Simulation summary

Formula, Space group, Method, Result
Sr2GdAlO5, Ima2, HSE06, computed minimum vertical gap between the valence and conduction bands 5.61 eV
HI, C2/c, r²SCAN+D4, computed minimum vertical gap between the valence and conduction bands 3.77 eV
Mn5RuO8, "C2/m, no. 12", r2SCAN, computed minimum vertical gap between the valence and conduction bands 0.43 eV
Rb2CoO3, "Cmme, no. 67", HSE06, computed minimum vertical gap between the valence and conduction bands 3.08 eV; density 3.79 g cm⁻³
Pd3Se3SCl2, "Cm, no. 8", HSE06, computed minimum vertical gap between the valence and conduction bands 1.38 eV
TlBSe3, "Cc, no. 9", HSE06, computed minimum vertical gap between the valence and conduction bands 2.13 eV
Mg2SnP2Te, "Cmc2_1, no. 36", r²SCANh, computed minimum vertical gap between the valence and conduction bands 1.21 eV; density 3.61 g cm⁻³; decomposition energy (negative if stable) 41 meV atom⁻¹
Ba2SrBN3, "P4mm, no. 99", HSE06, computed minimum vertical gap between the valence and conduction bands 1.35 eV